First-principles data

Task: estimate the r2SCAN+rVV10//rev-vdW-DF2 result for the reaction Ni(CH3CH(CH2)CH3)(tmeda)Cl* → Ni(CH3C(CH2)CH3)(tmeda)Cl* + H* on Al-terminated Ni2Al3(10-11) (tmeda: tetramethylethylenediamine) (remark: this method puts whole depositions too far uphill; may include the slab's own magnetism; a pose with a barely broken bond is lower).
Answer: reaction energy with each species adsorbed separately 0.00 eV

Q: What does RPBE//rev-vdW-DF2 give for the reaction Rh(EtCp)(cod)* + O* → Rh(cyclo[CH2CH2CHCHCH2CHCHCH])(EtCp)* + OH* on Rh(100) (cod: 1,5-cyclooctadiene) (remark: this method puts whole depositions too far uphill; an adsorbed state has a lower form, perhaps behind a barrier; a bond is so stretched that an adsorbate may be little more than its pieces)?
A: The reaction energy with each species adsorbed separately is -0.91 eV.

Q: What does RPBE//rev-vdW-DF2 give for the reaction CH3CCH* → CH2CCH* + H* on Al/Ru-terminated RuAl(110) (remark: not checked against measurements)?
A: The reaction energy with each species adsorbed separately is 0.39 eV.

Task: estimate the RPBE//rev-vdW-DF2 result for the reaction CH3OH* → CH3* + OH* on Ru(0001) precovered with 1.9 (MeCp) per nm² (1.59 nm² cell) (remark: not checked against measurements).
Answer: reaction energy with each species adsorbed separately -0.56 eV

Q: What does rev-vdW-DF2 give for the reaction HCHO* → CH2* + O* on Ir(111) precovered with 1.9 (Cp) per nm² (1.61 nm² cell) (remark: not checked against measurements; an adsorbed state may be short-lived; the layer has a lower arrangement that the search missed)?
A: The reaction energy with each species adsorbed separately is -0.13 eV.

Q: What does r2SCAN+rVV10//rev-vdW-DF2 give for the reaction Hf(N(CH3)2)2(NH3)(Cp)* → Hf(N(CH3)2)(NH3)(Cp)* + N(CH3)2* on Hf/N-terminated HfN(100) (remark: this method puts whole depositions too far uphill)?
A: The reaction energy with each species adsorbed separately is 0.10 eV.